HSE06 gives RhTaO₄ [#109] a theoretical E_gap of 2.74 eV.
r²SCAN gives HfGe [#63] (ISPIN = 1) an E_f of -0.67 eV per atom.
r²SCAN predicts that AgMg2F6 [P42/mnm] has a magnetic moment per atom of 0.00 μB/atom.
r²SCAN gives Pb₂Ni₂O₇ [#227] a G of 50 GPa and a Young's modulus E of 137 GPa.
the RPA on formation and cohesion (on r2SCAN's orbitals) predicts that Fe₅Sn [#164] (remark: from white Sn) has a RPA energy of formation ΔEf of 0.00 eV per atom.
r2SCAN+U+rVV10 predicts that Ni10O9(OH)2 [P-3m1] has a theoretical E_gap of 3.51 eV.
r²SCAN predicts that tungsten dinitride (WN₂) [#227] has a mass per unit volume of 4.58 g/cm3 and a cohesive energy per atom of 6.15 eV per atom. Experiment gives WN2 (hexagonal) a density of 7700 kg/m³.
r2SCAN+U+rVV10 predicts that BiNi₃O₆ [#148] has a magnetic moment per atom of 0.10 μB/atom.